Calculated properties

Sn at the grain boundary of a Σ3 (112)[1$\bar{1}$0] symmetric tilt bicrystal of fcc Ir (substituting for Ir, 1.38 solute atoms per nm²) was studied in r2SCAN + Landauer transport (remark: this method missed its lab check on pure metals' clean boundaries; may not be converged), where its specific resistance added to the clean boundary's equals 0.067 fΩ m², its specific resistance equals 0.642 fΩ m², its mean electron reflection probability equals 56.1 % and its Landauer conductance per area equals 0.8744 ×10¹⁵ S/m².
Within DFT (PBEsol), sigma-9 (114)[1$\bar{1}$0] symmetric tilt grain boundary in bcc Mo containing Cr (one solute atom per 0.84 nm²) (remark: only its sign in r2SCAN was checked against measurements) is found to have a Rice-Wang change in the work of separation per solute atom (negative if embrittling) (solute at its most stable site on either fracture surface) of 0.74 eV.
one Br atom on free-standing monolayer 1H-MoS2 with two S vacancies, one in each face and as close as they can be (at the transition state for passing through) was studied in r2SCAN+rVV10 (remark: bonds of the sheet break open; new bonds form within the sheet; within the noise), where its harmonic wavenumber of the guest with the sheet held still (3rd highest mode, negative if imaginary) equals -40 cm-1.
the aqueous conversion of [Zr(C8H4O4)(OH)2(H2O)3] (capped octahedral, singlet, ligand bound by 2 carboxyl O) to [Zr(C8H4O4)(OH)2(H2O)2] (octahedral, singlet, ligand bound by 2 carboxyl O) (balanced by liquid water; ligand, in any protonation state: phthalate) was studied in r2SCAN-D4/SMD//B3LYP-D4 with no outer waters (remark: not checked against measurements), where its standard Gibbs energy change at 25 °C equals -1.2 kJ/mol.
The manganese-scandium pair (MnGa–ScGa) in GaN (charge +2, spin 1, about Cs symmetry, nucleus: Ga with 4 N at 1.92 to 2.04 Å, 3.2 Å from the atom with the most spin, mean of 2 alike) was studied in r2SCAN on HSE06 geometries (remark: the isotropic part lacks core polarization; in a test radical the isotropic part was over 25% off the all-electron value), where its isotropic ⁶⁹Ga hyperfine coupling a equals 25.4 MHz and its axial ⁶⁹Ga hyperfine coupling b (A∥ = a + 2b) equals 2.08 MHz.
Within harmonic transition-state theory on r2SCAN+rVV10//rev-vdW-DF2, the formation of CH$_{3}$C(CH$_{2}$)(CH$_{3}$)NH$_{2}$* and H* from (CH$_{3}$)$_{3}$CNH$_{2}$* on the Rh(111) slab with EtCp preadsorbed at a surface density of 1.9 nm⁻² (1.57 nm² cell) (remark: the same calculation in rev-vdW-DF2 missed its lab check on clean surfaces' barriers; the slab's lower magnetic state isn't used; may be too fast, as any rise to the separated fragments isn't counted) is found to have a log10 of the forward rate constant in s⁻¹ (200 °C) of 5.7, a log10 of the forward rate constant in s⁻¹ (300 °C) of 6.9 and a log10 of the forward rate constant in s⁻¹ (400 °C) of 7.7.
Rhenium replacing gallium (ReGa) in β-Ga$_{2}$O$_{3}$ (space group C2/m) (on the Ga site with 6 O neighbours at a mean 2.00 Å, net spin 2 μB at charge +2 and 3 μB at charge +1) was studied in HISS (remark: the carrier changes its orbital on the way; the host also self-traps holes; such barriers missed their lab check, and real ones can be far lower), where its Marcus capture barrier (hole capture at charge +1) equals 0.27 eV.
Within ωB97X-D3(BJ), the gas-phase protolysis CoCl2 + HCOOH → Co(HCOO)Cl + HCl is found to have a reaction entropy at 298 K and 1 bar of -10.5 J/(mol K) and a zero-point contribution to the reaction enthalpy of -12.0 kJ/mol.